Mn2Fe3Al4 [P-3m1] was studied in r2SCAN, where its particle elongation (Gibbs–Wulff construction) equals 1, its Wulff shape flatness equals 1.04, its fractional area of the dominant set of symmetry-equivalent faces on the Wulff polyhedron equals 38 %, its Wulff-shape surface energy Σγ_hkl A_hkl/ΣA_hkl equals 1.78 J/m^2, its E_f of a 5 nm nanoparticle equals -0.043 eV atom⁻¹ and its sphericity Ψ of the equilibrium particle shape equals 0.95. Within r²SCAN+rVV10, RbScCl3 [P6_3/mmc, no. 194] is found to have a particle elongation (Gibbs–Wulff construction) of 2.59, a Wulff shape flatness of 1, a fractional area of the dominant set of symmetry-equivalent faces on the Wulff polyhedron of 71 %, a Wulff-shape surface energy Σγ_hkl A_hkl/ΣA_hkl of 0.25 J/m^2, an E_f of a 5 nm nanoparticle of -2.258 eV atom⁻¹ and a sphericity Ψ of the equilibrium particle shape of 0.84. Sc2ZrN3 [Immm, no. 71] was studied in r2SCAN, where its particle elongation (Gibbs–Wulff construction) equals 1.01, its Wulff shape flatness equals 1, its Wulff-shape surface energy Σγ_hkl A_hkl/ΣA_hkl equals 1.48 J/m^2, its E_f of a 5 nm nanoparticle equals -1.986 eV atom⁻¹ and its sphericity Ψ of the equilibrium particle shape equals 0.81. Within r2SCAN, TaO (tantalum monoxide) [Pm-3m, no. 221] is found to have a particle elongation (Gibbs–Wulff construction) of 1, a Wulff shape flatness of 1, a fractional area of the dominant set of symmetry-equivalent faces on the Wulff polyhedron of 51.5 %, a Wulff-shape surface energy Σγ_hkl A_hkl/ΣA_hkl of 2.00 J/m^2, an E_f of a 5 nm nanoparticle of -1.961 eV atom⁻¹ and a sphericity Ψ of the equilibrium particle shape of 0.92.